DFT results

GW (G₀W₀@r2SCAN) run on CsAlSiS4 (I-4) finished: computed VBM–CBM gap = 5.78 eV